r2SCAN+rVV10 predicts that B1-phase ZnO with Co occupying 4.17% of cation sites (σ = 0, single SQS configuration, Zn₄₆Co₂O₄₈) has an effective CN of Zn of 6.0, an average length of bonds to Zn of 2.126 Å, an effective CN of Co of 6.0, an average length of bonds to Co of 2.125 Å, an effective CN of O of 6.0 and an average length of bonds to O of 2.126 Å.

r2SCAN+rVV10 gives layered hexagonal (held flat) ZnS (stress-free) an effective CN of Zn of 3.3, an average length of bonds to Zn of 2.297 Å, an effective CN of S of 3.3 and an average length of bonds to S of 2.297 Å.

r2SCAN+rVV10 predicts that h-BN-like ZnO with 4.17% Y and 2.08% compensating vacancies on the cation sublattice, constrained to be planar (σ = 0, single SQS configuration, Zn₄₅Y₂O₄₈) has an effective CN of Zn of 4.4, an average length of bonds to Zn of 2.026 Å, an effective CN of Y of 4.6, an average length of bonds to Y of 2.211 Å, an effective CN of O of 4.3 and an average length of bonds to O of 2.031 Å.

r2SCAN+rVV10 predicts that rock salt ZnO with Y on 12.5% of the cation sites and compensating vacancies on 6.25% of the cation sites (stress-free, one quasi-random Zn39Y6O48 cell) has an effective CN of Zn of 5.6, an average length of bonds to Zn of 2.124 Å, an effective CN of Y of 5.7, an average length of bonds to Y of 2.237 Å, an effective CN of O of 5.3 and an average length of bonds to O of 2.138 Å.

r2SCAN+rVV10 gives Mn-substituted wurtzite ZnO (33.3% cation-site substitution) (σ = 0, single SQS configuration, Zn₃₂Mn₁₆O₄₈) (remark: an electronic state is unsure) an effective CN of Zn of 4.0, an average length of bonds to Zn of 1.972 Å, an effective CN of Mn of 4.0, an average length of bonds to Mn of 2.038 Å, an effective CN of O of 4.0 and an average length of bonds to O of 1.992 Å.

r2SCAN+rVV10 gives sodium and indium co-doped ZnO, hexagonal BN-like polymorph with planarity enforced, 8.33% and 8.33% of cation sites respectively (σ = 0, single SQS configuration, Zn₄₀Na₄In₄O₄₈) an effective CN of Zn of 4.3, an average length of bonds to Zn of 2.027 Å, an effective CN of Na of 4.9, an average length of bonds to Na of 2.226 Å, an effective CN of In of 4.9 and an average length of bonds to In of 2.105 Å.